{"formula": "m-phase ZrO2 (P21/c) containing yttrium at 6.25% and niobium at 6.25% of all cations", "case": "coherent with the (001) plane of the polar phase at 0% biaxial strain, in its own most stable orientation, one SQS supercell (Zr28Y2Nb2O64)", "xc": "r2SCAN+rVV10", "effective coordination number of Y": 6.8, "mean bond length of Y [Å]": 2.252, "effective coordination number of Zr": 6.7, "mean bond length of Zr [Å]": 2.141, "effective coordination number of Nb": 6.4, "mean bond length of Nb [Å]": 2.044}
{"formula": "polar orthorhombic HfO2 (space group 29) with cation-site Y at 6.25% and compensating O vacancies on 1.56% of the O sublattice", "case": "film orientation (001), +2% biaxial strain, Hf30Y2O63 simulation cell, one quasi-random structure", "xc": "r2SCAN+rVV10", "effective coordination number of Y": 6.3, "mean bond length of Y [Å]": 2.273, "effective coordination number of Hf": 6.5, "mean bond length of Hf [Å]": 2.140, "effective coordination number of O": 3.3, "mean bond length of O [Å]": 2.145}